DFT results

Sc2Sn7 [Immm, orthorhombic] by DFT-r2SCAN => density ρ 6.75 g/cc, E_compound − E_competing phases 51 meV/atom, atomisation energy per atom 3.70 eV atom⁻¹, electronic density of states at the Fermi level N(EF) 0.45 per eV per atom
K2SrCoH5 [I4mm] by DFT-r2SCAN => formation energy from the elements -0.17 eV atom⁻¹